FrLuSe2, (11-20) film, about 8 Å thick (on the ordered crystal's own axes), with Cs for the outermost Fr; PBEsol; mean nearest-neighbour (NN) spacing: 2.918 Å; thickness d from the bottommost to the topmost atom: 7.026 Å; nearest-neighbour separation between a substitutional atom and the host film: 3.833 Å